| Compound | Symmetry | System | Method | Remark | E_surf [J m⁻²] |
|---|---|---|---|---|---|
| ordered Sr0.8Ca0.2Te | I4/mmm | (110) surface plane, film thickness 9.8 Å | LDA | doubtful: it includes the strain energy of another functional's geometry | 0.43 |
| CuTeSe | P213 | (001) surface, 12.6 Å film | PET-MAD-S 1.6 (machine-learned potential) | - | 0.17 |
| ordered Cd0.8Zn0.2O | R3m | (11-20) surface plane, film thickness 5.2 Å | r2SCAN | - | 0.89 |
| Pt2Ag3 | P42/m | (001) surface, 8.0 Å film | r2SCAN | - | 1.45 |
| ordered CdS0.75Se0.25 | Pmn21 | (010) surface plane, film thickness 14.4 Å | HSE06 | - | 0.34 |
| ordered Ga0.5Al0.5N | Pca21 | (100) surface plane, film thickness 8.2 Å | r2SCAN | - | 2.13 |
| TiS | P63/mmc | (11-20) surface, 11.2 Å film | r2SCAN | - | 1.26 |
| La2CrO6 | C2/c | (001) surface, 12.0 Å film | SevenNet-l3i5 (machine-learned potential) | - | 0.58 |
| YRhGa | Pnma | (010) surface, 4.3 Å film | HISS | doubtful: it includes the strain energy of another functional's geometry | 1.46 |
| ZnCaAs | C2/m | (110) surface plane, film thickness 11.6 Å | PET-MAD-S 1.6 (machine-learned potential) | - | 1.01 |
| SnS (stannous sulfide) | P4/nmm | (001) surface plane, film thickness 17.2 Å | HISS+SOC | doubtful: it includes the strain energy of another functional's geometry | -0.20 |
| KAuCl4 (potassium chloroaurate) | P21/c | (001) surface plane, film thickness 18.1 Å | r2SCAN+SOC | doubtful: it includes the strain energy of another functional's geometry | 0.13 |
| Zr6Zn5In | Immm | (001) surface, 13.1 Å film | HSE06 | doubtful: it includes the strain energy of another functional's geometry | 1.80 |
| NbTi | P4/nmm | (001) surface plane, film thickness 6.4 Å | r2SCAN | - | 1.63 |
| NiSc2As | Amm2 | (010) surface plane, film thickness 7.3 Å | r2SCAN | - | 1.67 |
| ordered Ga0.7Al0.3 | C2/m | (100) surface plane, film thickness 7.4 Å | PBEsol | - | 0.81 |
| IrPt | P4/nmm | (100) surface, 9.6 Å film | vdW-DF | doubtful: it includes the strain energy of another functional's geometry | 2.35 |
| Ir3Sc2Y | P4/mmm | (110) surface plane, film thickness 4.6 Å | PBEsol | - | 1.66 |
| In3Zr | I4/mmm | (100) surface plane, film thickness 6.3 Å | r2SCAN+SOC | - | 1.22 |
| LiAlSe2 (lithium aluminum diselenide) | Pna21 | (010) surface plane, film thickness 16.5 Å | PET-OMAD-S+D3(BJ) (machine-learned potential) | - | 0.72 |
| Au2MnMg | P4/mmm | (110) surface plane, film thickness 9.1 Å | BLYP | doubtful: it includes the strain energy of another functional's geometry | 0.77 |
| Ba2AgCu | R3m | (11-20) surface, 4.6 Å film | PET-OMat-S (machine-learned potential) | - | 0.42 |
| Al2Ni | Immm | (100) surface plane, film thickness 4.7 Å | vdW-DF-cx | doubtful: it includes the strain energy of another functional's geometry | 1.94 |
| GaAl2PSb2 | Imm2 | (100) surface, 6.3 Å film | HSE06 | - | 0.67 |
| AgCoLa2 | P21/m | (010) surface plane, film thickness 8.9 Å | PET-OMat-S (machine-learned potential) | - | 0.57 |
| SbTeSe | C2/m | (100) surface plane, film thickness 12.5 Å | r2SCAN | - | 0.23 |
| Nb3Au | P4/mmm | (110) surface, 4.8 Å film | PET-OMAD-S (machine-learned potential) | - | 1.90 |
| ZnAu8Hf2 | Immm | (001) surface plane, film thickness 12.7 Å | HSE06 | doubtful: it includes the strain energy of another functional's geometry | 1.45 |
| Cu2Y2Mg | P4/mbm | (100) surface plane, film thickness 3.8 Å | r2SCAN | - | 1.29 |
| Hf2Zr2N3 | C2/m | (110) surface, 9.2 Å film | HSE06 | doubtful: it includes the strain energy of another functional's geometry | 2.43 |
| VCaB4 | P6/mmm | (11-20) surface plane, film thickness 4.5 Å | r2SCAN | - | 2.38 |
| CuRuSr2O6 | I4/m | (100) surface plane, film thickness 10.5 Å | PBEsol | - | 0.88 |